TiTaGe2Si2 in C2 by PBEsol → shortest distance between two atoms 2.554 Å
Ni3Sn2Sb2 in C2/m by LDA → shortest distance between two atoms 2.477 Å
Ni3In2Bi2 in C2/m by PBEsol → shortest distance between two atoms 2.586 Å
AuAlAsBr in Cc by PBEsol → shortest distance between two atoms 2.434 Å
HfTiSi4 in P2/c by PBE → shortest distance between two atoms 2.526 Å
Ni3Al4 in C2/m by PBEsol → shortest distance between two atoms 2.376 Å
Ti3Mo4 in C2/m by PBE → shortest distance between two atoms 2.639 Å
InAlSb2 in Cm by PBE → shortest distance between two atoms 2.821 Å
IrCoSi2 in P21 by PBEsol → shortest distance between two atoms 2.335 Å
Al4GeO8 in C2/m by PBEsol → shortest distance between two atoms 1.751 Å
ScCu2InO4 in C2/m by LDA → shortest distance between two atoms 1.797 Å
WMo2Ni2 in C2/m by PBE → shortest distance between two atoms 2.597 Å